Ga4Sb3P [P-43m], -1.5% uniaxial strain along [111] by HSE06 -> computed band gap 0.47 eV
Y₃ZnAl₂ [P4/mmm], at the lattice parameters of Sc₃ZnAl₂ by optPBE-vdW -> computed band gap 0.00 eV
Hf2TeSe3 [Cm] by HSE06+D3(BJ) -> computed band gap 0.49 eV
Li4AgNI2 [Immm] by DD-r2SCANH -> computed band gap 3.27 eV
WMo3Se8 [P-6m2] by GFN1-xTB (tight binding) (remark: doubtful: it relaxed to a cell whose proportions differ from the given one's by over 8%) -> computed band gap 0.98 eV
TiV₂Mo [F4̄3m] by PBEsol -> computed band gap 0.00 eV
RbKZnSn [P2₁/m] by DD-r2SCANH -> computed band gap 0.91 eV
Al₂AsSb [R3m], -0.5% strain applied along the [112̄0] axis by HSE06 -> computed band gap 1.13 eV
antiperovskite Sr3SnO [Pm-3m], +1.6% uniaxial strain along [001], other dimensions held by PBEsol+D3 -> computed band gap 0.00 eV
NbSe₂Cl₂ [C2/m] by optB88-vdW -> computed band gap 0.41 eV
pyrite-type silicon diphosphide [Pa3̄] by r2SCAN-L -> computed band gap 0.00 eV [experiment: SiP2 (phase not stated): band gap = 2.0 eV]
Al₅PSb₄ [I4̄], at the lattice parameters of Ga₅PSb₄ by PBEsol -> computed band gap 1.08 eV
Mg₂Zn₂S₃Se [R3m] by B1WC -> computed band gap 2.84 eV
Nb₃Ta₂Mo [Amm2] by r2SCAN+D3(BJ) -> computed band gap 0.00 eV
MgCO₃ (magnesium carbonate) [P321], +2% strain applied along the [0001] axis by B1WC -> computed band gap 6.53 eV
SrPbO₂ [Pmc2₁] by AK13 -> computed band gap 2.28 eV